First-principles data

monoclinic Pt15GeB16 (space group Cm) by r2SCAN -> calculated density 14.05 g cm⁻³, energy relative to competing phases 81 meV atom⁻¹, cohesive energy 6.01 eV per atom, DOS at the Fermi level 0.19 per eV per atom
Ag2InBS4 (space group I-4) by r2SCAN+rVV10 -> calculated density 4.89 g cm⁻³, energy relative to competing phases 13 meV atom⁻¹, cohesive energy 3.89 eV per atom
monoclinic CuGeSiAs3 (space group Cm) by HSE06 -> calculated density 5.04 g cm⁻³, energy relative to competing phases 10 meV atom⁻¹
orthorhombic InHg3 (space group C222) by r2SCAN+rVV10 -> calculated density 11.98 g cm⁻³, energy relative to competing phases 16 meV atom⁻¹, cohesive energy 1.22 eV per atom, DOS at the Fermi level 0.32 per eV per atom
BaAuGa (space group P63/mmc) by r2SCAN -> calculated density 7.84 g cm⁻³, energy relative to competing phases 74 meV atom⁻¹, cohesive energy 3.43 eV per atom, DOS at the Fermi level 0.50 per eV per atom
monoclinic In5Te (space group Cm) by r2SCAN+rVV10 -> calculated density 6.88 g cm⁻³, energy relative to competing phases 65 meV atom⁻¹, cohesive energy 2.70 eV per atom, DOS at the Fermi level 0.40 per eV per atom
triclinic Mn4ZnSr7Sb4O24 (space group P1) by HSE06 -> calculated density 5.92 g cm⁻³, energy relative to competing phases 48 meV atom⁻¹
trigonal MgCa2O3 (space group P-3m1) by r2SCAN -> calculated density 3.46 g cm⁻³, energy relative to competing phases 83 meV atom⁻¹, cohesive energy 5.46 eV per atom
tetragonal Ga2Sr3O6 (space group I4/mmm) by r2SCAN+rVV10 -> calculated density 5.59 g cm⁻³, energy relative to competing phases 3 meV atom⁻¹, cohesive energy 5.35 eV per atom
monoclinic NiCu2SiO5 (space group C2/m) by r2SCAN+U -> calculated density 4.82 g cm⁻³, energy relative to competing phases 42 meV atom⁻¹
orthorhombic NiHfSi (space group Pnma) by r2SCAN -> calculated density 10.18 g cm⁻³, energy relative to competing phases -44 meV atom⁻¹, cohesive energy 6.14 eV per atom, DOS at the Fermi level 0.12 per eV per atom
trigonal Ga6Cu3Co (space group P3m1) by revTPSS -> calculated density 7.82 g cm⁻³, DOS at the Fermi level 0.25 per eV per atom
monoclinic NiY15Ge16O56 (space group Cm) by r2SCAN -> calculated density 5.91 g cm⁻³
orthorhombic AlHo3C3 (space group Pnma) by r2SCAN+D4 -> calculated density 8.73 g cm⁻³, energy relative to competing phases 63 meV atom⁻¹
orthorhombic Os2YSiC (space group Cmcm) by r2SCAN+rVV10 -> calculated density 11.24 g cm⁻³, energy relative to competing phases -20 meV atom⁻¹, cohesive energy 7.40 eV per atom, DOS at the Fermi level 0.41 per eV per atom
hexagonal Tl3Sc10Sb3 (space group P-62m) by r2SCAN+rVV10 -> calculated density 6.41 g cm⁻³, energy relative to competing phases -15 meV atom⁻¹, cohesive energy 4.31 eV per atom, DOS at the Fermi level 0.46 per eV per atom
orthorhombic InMgI3 (space group Cmcm) by r2SCAN+rVV10 -> calculated density 4.94 g cm⁻³, energy relative to competing phases 27 meV atom⁻¹, cohesive energy 2.66 eV per atom
Zr3Co4Ge4 (space group Immm) by r2SCAN -> calculated density 8.04 g cm⁻³, energy relative to competing phases -2 meV atom⁻¹, cohesive energy 5.27 eV per atom, DOS at the Fermi level 0.62 per eV per atom
trigonal Zr3TeCl7 (space group P3m1) by r2SCAN+rVV10 -> calculated density 3.53 g cm⁻³, energy relative to competing phases 5 meV atom⁻¹, cohesive energy 4.65 eV per atom
monoclinic C6H4O4N2 (space group P21/c) by r2SCAN+rVV10 -> calculated density 1.76 g cm⁻³, energy relative to competing phases 597 meV atom⁻¹, cohesive energy 4.89 eV per atom
alpha-Ce (space group Fm-3m), no spin by r2SCAN -> calculated density 9.17 g cm⁻³, cohesive energy 3.97 eV per atom, DOS at the Fermi level 1.586 per eV per atom; vs measured: Ce (cubic): density = 6770 kg/m³ (293 K); Ce (fcc, Fm-3m): cohesive energy = 4.3861 eV per atom (298 K, heat of sublimation at 25 C)
Cu2SnSe2S (space group Cmc21) by r2SCAN+rVV10 -> calculated density 5.53 g cm⁻³, energy relative to competing phases 43 meV atom⁻¹, cohesive energy 3.71 eV per atom, DOS at the Fermi level 0.01 per eV per atom
monoclinic BiTeSe3 (space group P21/m) by r2SCAN+rVV10 -> calculated density 6.12 g cm⁻³, energy relative to competing phases 127 meV atom⁻¹, cohesive energy 2.73 eV per atom, DOS at the Fermi level 0.30 per eV per atom
orthorhombic HfSiTe4 (space group Cmc21) by rev-vdW-DF2 -> calculated density 6.93 g cm⁻³, energy relative to competing phases -4 meV atom⁻¹